{"compound": "zinc-blende CdTe", "space_group": "F-43m, no. 216", "system": "tellurium-site vacancy adjacent to cadmium-site sodium, charge -1, atom: Te with 3 Cd at 2.80 Å and 1 Na at 3.04 Å, 3.0 Å from the defect", "method": "r²SCAN", "QTAIM atomic charge of Te in the ground state [e]": -0.72, "Bader charge difference Δq of Te (defective minus pristine crystal) [e]": -0.11}